First-principles data

At the r2SCAN+rVV10 level, the Al_Ga defect in orthorhombic AuGa intermetallic (space group Pnma, orthorhombic) (1 in 16) shows a density of states within about 0.4 eV of the Fermi energy of 0.254 states/eV per atom.